Calculated properties

We ran r²SCAN on a (100) slab of tetragonal strontium tin phosphide (SrSnP) (#129) (d_slab = 10.8 Å) (remark: doubtful: it includes the strain energy of another functional's geometry) and found that its surface energy per unit area is 0.74 J m-2. We ran PBEsol on monoclinic intermetallic Ni2Ag3 (#12) (remark: doubtful) and found that its near-Fermi-level density of states (DOS, window half-width ≈ 0.2 eV) is 0.793 states/eV per atom and its DOS spin polarization near E_F is -36.45 %.